amorphous SiO2 with 4.1 F per nm², C atom (bonded to 3 H and N; C-N 1.45 Å; one of 3 alike) of intact adsorbed Hf(NEtMe)4, coverage 0.69 per nm² by r2SCAN ΔSCF on r2SCAN+rVV10 geometries (remark: its lab check passed, but had no case like this; one small patch, and a learned potential made the glass; the surface is metastable, as it has a lower form) → C 1s binding energy (referenced to the vacuum level of the adsorbate-free surface, calibrated to one measured line) 291.31 eV
β-Si3N4(0001) with 6.0 OH and 6.0 NH per nm², C atom (in C12H33N4Zr; bonded to 2 H, N and C; C-N 1.49 Å, C-C 1.51 Å) of reacted Zr(NEtMe)4 (turned into C12H33N4Zr (with H from the slab, on O)), coverage 0.67 per nm² by PBEsol ΔSCF on r2SCAN+rVV10 geometries (remark: its lab check passed, but had no case like this; the surface is metastable, as it has a lower form; other products may be lower) → C 1s binding energy (referenced to the vacuum level of the adsorbate-free surface, calibrated to one measured line) 291.47 eV
hydroxylated α-Al2O3(0001), with 15.3 bridging OH per nm², C atom (in a molecule with no bond to the surface; bonded to 2 H, N and C) of intact adsorbed BuNH2, coverage 0.73 per nm² by HSE06 ΔSCF on r2SCAN+rVV10 geometries → C 1s binding energy (referenced to the vacuum level of the adsorbate-free surface, calibrated to one measured line) 290.40 eV
fluorinated (-111) face of monoclinic-phase HfO2 carrying 18.3 fluorine atoms per square nanometer, C atom (bonded to 3 H and Si; one of 3 alike) of intact adsorbed SiHMe3, coverage 0.76 per nm² by PBEsol ΔSCF on r2SCAN+rVV10 geometries (remark: its lab check passed, but had no case like this; the surface is metastable, as it has a lower form; a bond of the surface opens) → C 1s binding energy (referenced to the vacuum level of the adsorbate-free surface, calibrated to one measured line) 289.82 eV